formula, symmetry, theory, result
Nd2O2(O2), C2/m, DFT (r2SCAN), Nd 5d PDOS per atom integrated over occupied states 1.2; occupied Nd 5d band centre relative to the VBM -2.42 eV; O 2p PDOS per atom integrated over occupied states 4.6; occupied O 2p band centre relative to the VBM -2.22 eV
La6Ge3I5, C2/m, r²SCAN+rVV10, La 5d PDOS per atom integrated over occupied states 2.0; La 5d-band center vs. E_F (occupied states) -2.45 eV; La 4f PDOS per atom integrated over occupied states 0.1; La 4f-band center vs. E_F (occupied states) -1.87 eV; Ge 4s PDOS per atom integrated over occupied states 1.4; Ge 4s-band center vs. E_F (occupied states) -7.54 eV
C11H20AuClN2, C2/c, r²SCAN+rVV10, N 2p PDOS per atom integrated over occupied states 3.3; occupied N 2p band centre relative to the VBM -5.87 eV; H 1s PDOS per atom integrated over occupied states 0.6; occupied H 1s band centre relative to the VBM -4.58 eV; Au 5d PDOS per atom integrated over occupied states 9.5; occupied Au 5d band centre relative to the VBM -1.90 eV
PtCuGa2, P-1, DFT (r2SCAN), Pt 5d PDOS per atom integrated over occupied states 9.0; Pt 5d-band center vs. E_F (occupied states) -3.88 eV; Cu 3d PDOS per atom integrated over occupied states 9.7; Cu 3d-band center vs. E_F (occupied states) -3.31 eV; Ga 4s PDOS per atom integrated over occupied states 1.2; Ga 4s-band center vs. E_F (occupied states) -7.00 eV